TaVCu6Zn4 in I4/mmm; HISS (remark: doubtful); mixing enthalpy with respect to P4/mmm TaCu₃Zn₂ and P4/mmm VCu₃Zn₂ -18.95 meV per atom